Calculated properties

At the r2SCAN level, an O vacancy in amorphous In-Ga-Zn oxide (In:Ga:Zn = 2:1:3) (162-atom sample no. 6) (remark: a learned potential made the glass; not checked against measurements) shows a mean energy over all O sites, relative to the most stable form found (charge +2, each only locally relaxed) of 1.56 eV and a standard deviation of the energy over all O sites (charge +2, each only locally relaxed) of 0.83 eV.
At the r²SCAN-D4//ωB97X-D3(BJ) level, the gas-phase bond fission of TeHF yielding TeF + H (remark: not checked against measurements) shows a bond dissociation energy at 0 K of 2.59 eV.